Computed values

formula	symmetry	method	result
Sm2ThS5	Pnma	r2SCAN	average partial charge on samarium by Bader partitioning 1.97 e; average partial charge on thorium by Bader partitioning 2.36 e; average partial charge on sulfur by Bader partitioning -1.26 e
CuPdRh2O6	Cmmm	r2SCAN	paramagnetic Curie–Weiss temperature 142 K
CaLaIr	Pnma	r2SCAN	La 5d orbital occupancy per atom 2.6; occupied La 5d band center relative to the Fermi level -2.27 eV; La 4f orbital occupancy per atom 0.2; occupied La 4f band center relative to the Fermi level -2.15 eV; Ir 5d orbital occupancy per atom 8.2; occupied Ir 5d band center relative to the Fermi level -2.36 eV
Zr2Ti3In3	Immm	r2SCAN	bulk modulus 97 GPa
Bi3AsTe2	C2/c	r²SCAN+rVV10	As 4p orbital occupancy per atom 3.5; occupied As 4p band center relative to the Fermi level -3.09 eV; Te 5s orbital occupancy per atom 1.9; occupied Te 5s band center relative to the Fermi level -11.63 eV; Te 5p orbital occupancy per atom 4.3; occupied Te 5p band center relative to the Fermi level -3.26 eV
La2MnRh3P4	P-4m2	r2SCAN	average atomic basin volume of lanthanum from Bader analysis 19.9 Å3; average atomic basin volume of manganese from Bader analysis 12.3 Å3; average atomic basin volume of rhodium from Bader analysis 17.3 Å3; average atomic basin volume of phosphorus from Bader analysis 17.2 Å3
Na2TiS3	C2/m	r2SCAN	average partial charge on sodium by Bader partitioning 0.86 e; average partial charge on titanium by Bader partitioning 1.92 e; average partial charge on sulfur by Bader partitioning -1.21 e
CuNiSe4	C2/m	r2SCAN	real part of the relative permittivity at 633 nm -16; absorptive part ε_2 of the complex permittivity for 633 nm light 20
KFeCl3	C2/m	r²SCAN+U+rVV10	distance to the convex hull 68 meV atom⁻¹; density 2.49 g/cm³
Ca3Al2Sb4	Pnnm	r²SCAN+rVV10	m_h* along a 0.11 m_0; b-axis hole effective mass 0.44 m_0; hole eff. mass (c direction) 0.52 m_0
Y2PtZn	Fm-3m	r2SCAN	position of the reflectivity dip 480 nm; reflectivity at the dip wavelength 27 %
CsMg4Sb3	P4/mmm	HSE06	calculated band gap 1.43 eV
NdAlGe2O7	P2_1/c	r2SCAN	electron band mass 0.42 m_0
Y2Pd4Al3	Cmce	r2SCAN	V/N 17.9 Å³ per atom
Y2RuZn	P4/mmm	r2SCAN	electronic DOS at the Fermi energy 0.65 per eV per atom
La3AuGeS7	P6_3	r²SCAN shifted to the HSE06 gap	direct absorption edge (α = 1 μm⁻¹) 3.02 eV; calculated E_onset − E_g 0.35 eV; direct absorption edge (α = 10 μm⁻¹) 3.32 eV; α_dir(589 nm) 0.00 per μm; ideal PCE at 0.5 μm absorber thickness (direct transitions only) 4.5 %
In2S3	Pbam	r²SCAN+rVV10	m_e*[001] 0.18 m_0; effective mass of electrons along the crystallographic b axis 0.21 m_0; conduction-band effective mass along a 0.24 m_0
Ti4VN4	I4/m	r2SCAN	average partial charge on titanium by Bader partitioning 1.65 e; average partial charge on vanadium by Bader partitioning 0.84 e; average partial charge on nitrogen by Bader partitioning -1.86 e
Pd6SnTe	P4/mmm	r2SCAN	calculated electronic band gap E_g with SOC included 0.00 eV
Sr6Bi2Ga12O27	R3	r²SCAN + SOC	spin splitting ΔE_VB 0.00 meV; conduction-electron spin splitting 28 meV; SOC-induced spin-splitting parameter α (conduction band) 0.17 eV Å
Ba2PtSn	P21/m	HSE06	calculated electronic band gap E_g with SOC included 0.00 eV
SrY2Ag	P4mm	r2SCAN	modulus of rigidity 20.1 GPa; Young modulus 50.6 GPa; Poisson's ratio ν 0.26; density 4.76 g/cm³; hydrostatic bulk modulus 35.1 GPa; universal anisotropy factor A_U 0.17
CsTl2Zn2Cl7	R32	r²SCAN+rVV10	distance to the convex hull 83 meV atom⁻¹; cohesive energy of the solid 2.98 eV per atom; density 3.78 g/cm³; ΔE_f with SOC -1.445 eV per atom
CsMoO2F3	Imma	r2SCAN	bulk modulus 23 GPa